Calculated properties

Calculations on Rb3PuF6 (space group P21/c) with r2SCAN+U yield a Rb 4p electron count per atom (filled states) of 6.0, a centre of gravity of the occupied Rb 4p states with respect to the top of the valence band of -11.18 eV, a Pu 6d electron count per atom (filled states) of 1.0, a centre of gravity of the occupied Pu 6d states with respect to the top of the valence band of -5.50 eV, a Pu 5f electron count per atom (filled states) of 5.2 and a centre of gravity of the occupied Pu 5f states with respect to the top of the valence band of -0.38 eV.
Calculations on BaRh2GaAs (space group I4mm) with r²SCAN yield a Ga 4p electron count per atom (filled states) of 2.2, an occupied Ga 4p band center relative to the Fermi level of -2.73 eV, an As 4s electron count per atom (filled states) of 1.6, an occupied As 4s band center relative to the Fermi level of -11.78 eV, an As 4p electron count per atom (filled states) of 3.7 and an occupied As 4p band center relative to the Fermi level of -4.05 eV.
Calculations on HfTi2Ni2Pd2As4 (space group Pm) with r²SCAN yield a Hf 5d electron count per atom (filled states) of 3.2, an occupied Hf 5d band center relative to the Fermi level of -3.37 eV, a Ti 3d electron count per atom (filled states) of 2.9, an occupied Ti 3d band center relative to the Fermi level of -2.29 eV, a Ni 3d electron count per atom (filled states) of 8.9 and an occupied Ni 3d band center relative to the Fermi level of -2.42 eV.
Calculations on SrMg3Ga (space group P21/m) with r²SCAN yield a Ga 4s electron count per atom (filled states) of 1.7, an occupied Ga 4s band center relative to the Fermi level of -6.21 eV, a Ga 4p electron count per atom (filled states) of 3.9 and an occupied Ga 4p band center relative to the Fermi level of -1.94 eV.
With r²SCAN, we obtain for Ir3PdSn4 (space group P2/m) an Ir 5d electron count per atom (filled states) of 8.2, an occupied Ir 5d band center relative to the Fermi level of -2.62 eV, a Pd 4d electron count per atom (filled states) of 9.3, an occupied Pd 4d band center relative to the Fermi level of -3.53 eV, a Sn 5s electron count per atom (filled states) of 1.4 and an occupied Sn 5s band center relative to the Fermi level of -7.73 eV.
With r²SCAN, we obtain for Mn2IrSi (space group F-43m) a Mn 3d electron count per atom (filled states) of 5.7, an occupied Mn 3d band center relative to the Fermi level of -3.08 eV, an Ir 5d electron count per atom (filled states) of 8.2, an occupied Ir 5d band center relative to the Fermi level of -3.78 eV, a Si 3p electron count per atom (filled states) of 3.2 and an occupied Si 3p band center relative to the Fermi level of -4.86 eV.
Calculations on NiFe2I6Br2 (space group P-3) with r2SCAN+U+rVV10 yield a Br 4p electron count per atom (filled states) of 5.4 and a centre of gravity of the occupied Br 4p states with respect to the top of the valence band of -1.73 eV.
With r2SCAN+rVV10, we obtain for MgHg4S5 (space group P3m1) a Hg 5d electron count per atom (filled states) of 10, a centre of gravity of the occupied Hg 5d states with respect to the top of the valence band of -6.54 eV, a S 3p electron count per atom (filled states) of 5.1 and a centre of gravity of the occupied S 3p states with respect to the top of the valence band of -2.74 eV.
Calculations on RbAlTi3O8 (space group Cm) with r²SCAN yield a Rb 4p electron count per atom (filled states) of 6.0, a centre of gravity of the occupied Rb 4p states with respect to the top of the valence band of -8.93 eV, an Al 3p electron count per atom (filled states) of 0.6, a centre of gravity of the occupied Al 3p states with respect to the top of the valence band of -3.62 eV, a Ti 3d electron count per atom (filled states) of 1.9 and a centre of gravity of the occupied Ti 3d states with respect to the top of the valence band of -3.22 eV.
Calculations on Ag5GeTe6 (space group C2/m) with r2SCAN+rVV10 yield an Ag 4d electron count per atom (filled states) of 9.8, an occupied Ag 4d band center relative to the Fermi level of -4.56 eV, a Ge 4s electron count per atom (filled states) of 1.7, an occupied Ge 4s band center relative to the Fermi level of -8.05 eV, a Ge 4p electron count per atom (filled states) of 2.4 and a Te 5s electron count per atom (filled states) of 1.9.
With r²SCAN, we obtain for CaPdPtIn (space group F-43m) an In 5p electron count per atom (filled states) of 2.3 and an occupied In 5p band center relative to the Fermi level of -3.08 eV.
With r²SCAN, we obtain for Ti4GaSbN2 (space group P-6m2) a Sb 5s electron count per atom (filled states) of 1.6, an occupied Sb 5s band center relative to the Fermi level of -10.49 eV, a Sb 5p electron count per atom (filled states) of 3.4, an occupied Sb 5p band center relative to the Fermi level of -4.32 eV, a N 2p electron count per atom (filled states) of 4.1 and an occupied N 2p band center relative to the Fermi level of -5.60 eV.
With r2SCAN+rVV10, we obtain for GaC3NH12 (space group R3m) a Ga 4p electron count per atom (filled states) of 1.8, a centre of gravity of the occupied Ga 4p states with respect to the top of the valence band of -0.29 eV, a C 2p electron count per atom (filled states) of 3.1 and a centre of gravity of the occupied C 2p states with respect to the top of the valence band of -4.18 eV.
With r2SCAN+U, we obtain for BaFe2(SeO3)4 (space group P2/c) a Ba 5p electron count per atom (filled states) of 6.0, a centre of gravity of the occupied Ba 5p states with respect to the top of the valence band of -10.65 eV, a Fe 3d electron count per atom (filled states) of 5.6, a centre of gravity of the occupied Fe 3d states with respect to the top of the valence band of -5.78 eV, a Se 4p electron count per atom (filled states) of 2.1 and a centre of gravity of the occupied Se 4p states with respect to the top of the valence band of -4.83 eV.
Calculations on La(OH)Se (space group P21/m) with r²SCAN yield a La 5d electron count per atom (filled states) of 1.4, a centre of gravity of the occupied La 5d states with respect to the top of the valence band of -2.75 eV, a La 4f electron count per atom (filled states) of 0.2, a centre of gravity of the occupied La 4f states with respect to the top of the valence band of -1.58 eV, an O 2p electron count per atom (filled states) of 4.8 and a centre of gravity of the occupied O 2p states with respect to the top of the valence band of -4.19 eV.
With r²SCAN, we obtain for MnPd6Ga2 (space group C2/m) a Ga 4p electron count per atom (filled states) of 2.2 and an occupied Ga 4p band center relative to the Fermi level of -3.80 eV.